DFT results

harmonic transition-state theory on RPBE//rev-vdW-DF2 gives the elementary step CH3C(C)CCH2* + O* → CH3C(C)CCH* + OH* on Ru(0001) a log10 of the forward reaction rate per site in s⁻¹ at unit coverages and 200 °C of -1.6, a log10 of the forward reaction rate per site in s⁻¹ at unit coverages and 300 °C of 1.1, a log10 of the forward reaction rate per site in s⁻¹ at unit coverages and 400 °C of 2.9 and a log10 of the reverse rate constant in s⁻¹ at 300 °C, per site at unit coverages of 3.8. harmonic transition-state theory on r²SCAN+rVV10//rev-vdW-DF2 gives the reaction MeCpH* → (MeCp)* + H* on Ir(111) (MeCpH: 1-methylcyclopentadiene) (remark: the same calculation in rev-vdW-DF2 missed its lab check on barriers) a log10 of the forward rate constant in s⁻¹ at 200 °C of 8.6, a log10 of the forward rate constant in s⁻¹ at 300 °C of 9.4, a log10 of the forward rate constant in s⁻¹ at 400 °C of 10.0, a log10 of the reverse rate constant in s⁻¹ at 300 °C, per site at unit coverages of 4.4 and a log10 of the fraction of gas-phase collisions with the surface that lead to reaction at 300 °C of 0.0. harmonic transition-state theory on RPBE//rev-vdW-DF2 predicts that the reaction CHCHCC* → C2H2* + C2* on Mo(111) has a log10 of the forward rate constant in s⁻¹ at 200 °C of 7.3, a log10 of the forward rate constant in s⁻¹ at 300 °C of 8.3, a log10 of the forward rate constant in s⁻¹ at 400 °C of 9.0 and a log10 of the reverse rate constant in s⁻¹ at 300 °C, per site at unit coverages of 3.3. harmonic transition-state theory on RPBE//rev-vdW-DF2 gives the elementary step CH3OH* + * → CH3* + OH* on Si-terminated TiSi2(111) in the C54 phase (remark: a structure isn't fully relaxed) a log10 of the forward rate constant in s⁻¹ at 200 °C of 4.3, a log10 of the forward rate constant in s⁻¹ at 300 °C of 6.0, a log10 of the forward rate constant in s⁻¹ at 400 °C of 7.3, a log10 of the reverse rate constant in s⁻¹ at 300 °C, per site at unit coverages of -4.4 and a log10 of the fraction of gas-phase collisions with the surface that lead to reaction at 300 °C of -11.6. harmonic transition-state theory on optB88-vdW//rev-vdW-DF2 gives the breakup of surface-bound HCOOH into adsorbed HCO and OH fragments on the (111) face of rhodium already carrying 3.0 CH2CHCH2 per square nanometer (in-plane cell area 1.01 nm²) (remark: the same calculation in rev-vdW-DF2 missed its lab check on clean surfaces' barriers) a log10 of the forward rate constant in s⁻¹ at 200 °C of 10.1, a log10 of the forward rate constant in s⁻¹ at 300 °C of 10.5, a log10 of the forward rate constant in s⁻¹ at 400 °C of 10.7 and a log10 of the reverse rate constant in s⁻¹ at 300 °C, per site at unit coverages of 8.8. harmonic transition-state theory on RPBE//rev-vdW-DF2 gives the reaction TiCpCl3* + H* → TiCpCl2* + HCl* on Al-terminated Al3Ti(110) (remark: only an estimate, as no saddle converged) a log10 of the forward reaction rate per site in s⁻¹ at unit coverages and 200 °C of 1.2, a log10 of the forward reaction rate per site in s⁻¹ at unit coverages and 300 °C of 3.1, a log10 of the forward reaction rate per site in s⁻¹ at unit coverages and 400 °C of 4.5 and a log10 of the reverse rate constant in s⁻¹ at 300 °C, per site at unit coverages of 8.1.